Calculated properties

Cu5AgPt4 [P4/mmm, tetragonal] by HSE06 -> density of states N(E) averaged over approximately E_F ± 0.2 eV 0.354 states/eV per atom